Simulation summary

HSE06 predicts that Ga₂Pt₂YSr (space group C2/m) has an electronic DOS in a window of about ±0.4 eV centered on the Fermi energy of 0.496 states/eV per atom.